DFT results

germanium vacancy close to the Ge(001)/GeO2 interface, 8.4 Å deep on the Ge side of interface 2, 4 Ge bonds at the site by TASK (remark: one site in one model; shallow levels aren't counted) -> charge state of lowest formation energy with EF at the germanium valence band edge -1 e, stable charge q with the Fermi energy at the bottom of the Ge conduction band -3 e